Simulation summary

* Mg$_4$PdZn$_2$, (0001)-oriented slab, about 7 Å thick (on the ordered crystal's own axes), with In for the outermost Mg: PBEsol (remark: doubtful) electronic density of states near the Fermi level (within about 0.2 eV) 0.485 states/eV per atom
* HfCuSi$_2$ (space group P4/nmm), (100) face, 5.5 Å film: LDA electronic density of states near the Fermi level (within about 0.2 eV) 0.552 states/eV per atom
* ScTeSe (space group Cmcm): LDA electronic density of states near the Fermi level (within about 0.2 eV) 0.303 states/eV per atom
* Sc$_3$CuAl$_2$, (101)-oriented slab, about 12 Å thick ({310} on the underlying cubic axes), with In for the outermost Al: r2SCAN electronic density of states near the Fermi level (within about 0.2 eV) 0.579 states/eV per atom